{"compound": "diamond cubic Si", "space_group": "Fd-3m", "system": "Mn–B defect pair (Mnᵢ–B(Si)), charge 0, spin 2, about Cs symmetry, nucleus: Si with 4 Si at 2.35 to 2.46 Å and 1 Mn at 2.46 Å, 2.46 Å from the atom with the most spin, mean of 2 alike", "method": "r²SCAN on HSE06 geometries", "net spin on the atom (in its Voronoi cell) [electrons]": 0.081}
{"compound": "beta-SiC", "system": "vacancy–N defect pair (VSi–NC), 3C polytype, charge 0, spin 3/2, about C3v symmetry, nucleus: Si with 4 C at 1.88 to 1.89 Å, 4.61 Å from the atom with the most spin, mean of 6 alike", "method": "r²SCAN on HSE06 geometries", "remark": "a state with opposed spins is lower; not HSE06's ground state", "net spin on the atom (in its Voronoi cell) [electrons]": 0.007}
{"compound": "beta-Si₃N₄", "system": "Ge–C defect pair (GeSi–CN), charge 0, spin 1/2, on the N site with 3 Si at a mean 1.73 Å, about Cs symmetry, nucleus: Si with 4 N at 1.72 to 1.75 Å, 3.45 Å from the atom with the most spin, mean of 2 alike", "method": "r²SCAN on HSE06 geometries", "net spin on the atom (in its Voronoi cell) [electrons]": 0.000}
{"compound": "baddeleyite-type HfO₂", "system": "Cr-on-Hf substitution (CrHf), charge +1, spin 1/2, about C1 symmetry, nucleus: Hf with 7 O at 2.02 to 2.25 Å, 3.1 Å from the atom with the most spin", "method": "r²SCAN on HSE06 geometries", "net spin on the atom (in its Voronoi cell) [electrons]": 0.006}
{"compound": "Si₂N₂O", "space_group": "Cmc2₁", "system": "antisite N on the O sublattice (NO), charge +1, spin 1, about Cs symmetry, nucleus: Si with 1 O at 1.62 Å and 3 N at 1.71 to 1.74 Å, 3.57 Å from the atom with the most spin, mean of 2 alike", "method": "DD-PBE0 on HSE06 geometries", "remark": "HSE06, which gave the structure, may spread the hole too far", "net spin on the atom (in its Voronoi cell) [electrons]": 0.000}
{"compound": "diamond-cubic Ge", "system": "native Ge interstitial (Geᵢ), at the measured lattice, charge +1, spin 1/2, about Cs symmetry, nucleus: Ge with 4 Ge at 2.41 to 2.45 Å, 2.41 Å from the atom with the most spin", "method": "r²SCAN on HSE06 geometries", "remark": "this charge is never the stable one", "net spin on the atom (in its Voronoi cell) [electrons]": 0.050}
{"compound": "alpha-quartz SiO2", "space_group": "P3221", "system": "interstitial Ag, charge 0, spin 1/2, about C2 symmetry, nucleus: Ag with 4 O at 2.36 to 2.58 Å and 1 Si at 2.46 Å, part of the defect and with the most spin", "method": "PBEsol on HSE06 geometries", "remark": "this charge is never the stable one", "net spin on the atom (in its Voronoi cell) [electrons]": 0.346}
{"compound": "monoclinic ZrO₂", "system": "H–N defect pair (Hᵢ–N(O)), charge -1, spin 1/2, on the O site with 3 Zr at a mean 2.09 Å, about C1 symmetry, nucleus: Zr with 7 O at 2.05 to 2.30 Å, 5.77 Å from the atom with the most spin", "method": "hybrid DFT (HSE06)", "remark": "this charge is never the stable one", "net spin on the atom (in its Voronoi cell) [electrons]": 0.010, "net s spin on the atom (in its PAW sphere) [electrons]": 0.002, "net d spin on the atom (in its PAW sphere) [electrons]": 0.008}
{"compound": "zinc-blende GaP", "space_group": "F-43m", "system": "native Ga interstitial (Gaᵢ), charge 0, spin 1/2, about Cs symmetry, nucleus: P with 4 Ga at 2.35 to 2.36 Å, 5.31 Å from the atom with the most spin, mean of 2 alike", "method": "DD-PBE0 on HSE06 geometries", "remark": "this charge is never the stable one; the state is in doubt", "net spin on the atom (in its Voronoi cell) [electrons]": 0.012}
{"compound": "ordered Hf₀.₅Zr₀.₅O₂", "space_group": "Pc", "system": "F-on-O substitution (FO), polar orthorhombic phase, Hf and Zr in alternate (001) planes, charge 0, spin 1/2, on the O site with 1 Hf and 2 Zr at a mean 2.11 Å, about C1 symmetry, nucleus: Zr with 7 O at 2.07 to 2.22 Å, 3.33 Å from the atom with the most spin", "method": "DD-PBE0 on HSE06 geometries", "net spin on the atom (in its Voronoi cell) [electrons]": 0.097}